DFT results

- rutile MgF2 (P42/mnm), interstitial Cr: DFT-r2SCAN (remark: this charge state isn't settled) distance from the Cr atom to its nearest neighbour, F (charge +3) 1.88 Å, distance from the Cr atom to its nearest neighbour, F (charge 0) 1.91 Å, distance from the Cr atom to its nearest neighbour, F (charge -1) 2.13 Å